DFT results

| formula | symmetry | method | C_abs/V of a small sphere in water (400–700 nm) [μm²/μm³] | C_abs/V of a small sphere in water (700–1350 nm) [μm²/μm³] |
|---|---|---|---|---|
| Bi2InPd7As2 | C2/m, No. 12 | r2SCAN meta-GGA | 16 | 3.2 |